At the DFT-r2SCAN level, FeNi₃Pd₂ in C2/m shows a K0 of 194 GPa.
At the a learned potential, on a structure that the potential relaxed and DFT didn't level, Gd4IrTe3 in P21/m shows a V_MLIP (MLIP-relaxed geometry, not DFT-relaxed) of 27.58 Å³ per atom, a MLIP formation energy (MLIP-relaxed structure, no DFT relaxation) of -1.395 eV per atom and a machine-learned force field energy above the hull of competing phases (MLFF-optimised geometry, not optimised by DFT) of 16 meV/atom.
At the DFT-r2SCAN level, Sc3CoSb2 in Pnma shows a mass density of 5.69 g/cm^3, an E_hull (compound itself excluded from the hull) of 55 meV/atom, an atomisation energy per atom of 4.46 eV per atom and a D(EF) of 0.45 per eV per atom.
According to DFT-r2SCAN, orthorhombic perovskite KHgF₃(121) has a surface formation energy of 0.31 J/m².
At the DFT-r2SCAN level, Ba38O39 in I4/m shows a K0 of 70 GPa.
At the DFT-r2SCAN level, RuRh₂ in R3̄m shows a volume per atom of 13.7 Å³ per atom.
At the DFT-r2SCAN level, KNaAs₃ in Fddd shows a magnetic moment of 0.00 Bohr magnetons per atom.
At the r2SCAN+rVV10 level, Hg₂AlBr₅ in P2₁ shows a heat of formation of -0.86 eV per atom.
According to r2SCAN+rVV10, CuBeGaSe₃(101) in Cc has a surface formation energy of 0.61 J/m².
According to DFT-r2SCAN, CaCoSi₂(0001) in R3̄m (alternative termination) has a surface formation energy of 1.27 J/m².
At the DFT-r2SCAN level, Cu₂FeS₃(001) in Cc shows a surface formation energy of 0.57 J/m².
According to DFT-r2SCAN, Nb₁₀ZnAl₄(110) in P2/m has a surface formation energy of 2.33 J/m².
According to DFT-HSE06, Rb3LaIrO6 in P63/mmc has a theoretical bandgap energy of 2.01 eV.
At the r2SCAN+U level, Fe2TiO5 in Cmc21 shows a K0 of 190 GPa.
At the DFT-HSE06 level, Ba₃Y₂O₆ in Cmce shows a theoretical bandgap energy of 4.22 eV.
At the r2SCAN+rVV10 level, Cs₈PdI₆(201) in P4/mmm shows a surface formation energy of 0.20 J/m².
At the DFT-r2SCAN level, Ba₂PtAu₂ in Amm2 shows a K0 of 46 GPa.
According to DFT-r2SCAN, KCa2La2BiFe2TiO12 in P-1 (remark: the magnetic order is undecided) has a largest atomic magnetic moment of 3.87 μB, a net magnetization of 0.20 T and a ferromagnetic stabilization energy relative to the lowest competing magnetic order of -162.8 meV per magnetic atom.
At the DFT-r2SCAN level, HfTiW₄Au₂ in Pmma shows a volume per atom of 16.8 Å³ per atom.
According to DFT-PBEsol, Na2Mo2O7 in C2/m has a heat of formation of -2.05 eV per atom. As measured, Na2Mo2O7 (Cmce) has a formation enthalpy of -2245.1 kJ/mol (298 K).
According to DFT-r2SCAN, Ba₄Ta₆O₁₉ in I23 has a magnetic moment of 0.00 Bohr magnetons per atom.
According to DFT-r2SCAN, Mg₁₅Hf₁₆GeN₃₂(001) in P4̄m2 has a surface formation energy of 1.27 J/m².
At the DFT-r2SCAN level, Sc₃Hf₃Pd₂Al₄ in F4̄3m shows a theoretical bandgap energy of 0.00 eV.
At the DFT-r2SCAN level, Ba₂LaC₁₀O₃ in P2₁/c shows a heat of formation of -1.12 eV per atom.
According to r2SCAN+rVV10, LiAg₃Se₂ in Pn3̄m has a G of 10 GPa and a Young modulus of 30 GPa.
According to DFT-r2SCAN, Hf2Hg in P63/mmc has a K0 of 106 GPa.
At the DFT-r2SCAN level, Ir6CuBeGa4 in P4mm shows a volume per atom of 13.2 Å³ per atom.
At the r2SCAN+rVV10 level, Sc₂IrTe₆ in P3̄m1 shows a volume per atom of 28.0 Å³ per atom.
At the DFT-r2SCAN level, Ti6Fe5In2 in Cmmm (remark: the magnetic order is undecided) shows a magnetic moment of 0.14 Bohr magnetons per atom.
According to r2SCAN+rVV10, CsCuPd₃Se₄(101̄2) in P3m1 (remark: may be polar) has a surface formation energy of 0.40 J/m².
According to DFT-r2SCAN, TiNb₄Si₂Sb in C2/m has a volume per atom of 17.0 Å³ per atom.
At the optB86b-vdW level, PdBi in P4/nmm shows a magnetic moment of 0.00 Bohr magnetons per atom.